Calculated properties

formula & space group & system & method & remark & result \\
\hline
tetragonal La$_6$AgGa & I4/mmm, No. 139 & - & DFT (r2SCAN) & - & volume per atom 33.1 Å3/atom \\
monoclinic Ge$_5$Te$_4$Se & C2/m, No. 12 & - & HSE06 with spin–orbit coupling & - & thermoelectric power of the undoped crystal along its lowest-resistivity direction at 900 K 108 μV/K \\
monoclinic SnP$_2$O$_7$ (tin(IV) pyrophosphate) & P2$_1$/c, No. 14 & - & DFT (r2SCAN) & - & vibrational entropy at 50 K 10 J/(mol K) \\
trigonal CeMnInCl$_6$ & P-31c, No. 163 & - & hybrid DFT (HSE06) & - & computed lowest direct bandgap 4.00 eV \\
interface of AlPSb (Sb content 31.25%) with InAlP (In content 43.75%), (001) orientation, at the in-plane lattice constant of GaAs & - & - & HSE06 with spin–orbit coupling & the electron barrier from the first layer into the second and hole barrier from the first layer into the second missed their lab checks & electron barrier from AlP$_{0.6875}$Sb$_{0.3125}$ into In$_{0.4375}$Al$_{0.5625}$P 0.171 eV \\
orthorhombic BaAuGa$_2$ & Cmcm, No. 63 & - & DFT (r2SCAN) & - & V$_{zz}$(Au) 13.5 ×10²¹ V/m²; EFG asymmetry (Au) 0.97 \\
Rh2Ir & I4/mmm & - & DFT (r2SCAN) & - & V$_{zz}$(Ir) 1.31 ×10²¹ V/m²; EFG asymmetry (Ir) 0.00; absolute value of eQV_zz/h at the iridium nucleus 25.8 MHz; Ir NQR frequency ν$_{NQR}$ (highest line) 12.9 MHz \\
Ti2IrPdCu2Al2 & P-4m2 & 193Ir Mössbauer spectrum & DFT (r2SCAN) & - & Ir quadrupole splitting 0.34 mm/s; V$_{zz}$(Ir) 2.22 ×10²¹ V/m²; EFG asymmetry (Ir) 0.00 \\
PbFCl-type europium fluorobromide & - & - & r²SCAN with spin–orbit coupling & - & orbital moment per Eu atom (M ∥ c) -0.007 μ_B; μ$_{orb}$ of Eu (spins ∥ a) -0.003 μ_B \\
tetragonal Ti$_4$RhIr & P4/mmm, No. 123 & - & DFT (r2SCAN) & - & number of interstitial electrons per formula unit 0.40 \\
monoclinic Bi$_2$O$_3$ (bismuth(III) oxide) & P2$_1$/c, No. 14 & native Bi interstitial, under the most favorable growth conditions for the defect & r²SCAN with HSE06 band edges & further charges may be stable & E$_f$(q = +2, E$_F$ = E$_{VBM}$) -0.48 eV; E$_f$(q = +1, E$_F$ = E$_{VBM}$) 1.21 eV \\
monoclinic RuIrSb$_6$ & C2/m, No. 12 & - & r²SCAN+rVV10 & - & absolute value of eQV_zz/h at the iridium nucleus 130 MHz; Ir NQR frequency ν$_{NQR}$ (highest line) 65.3 MHz \\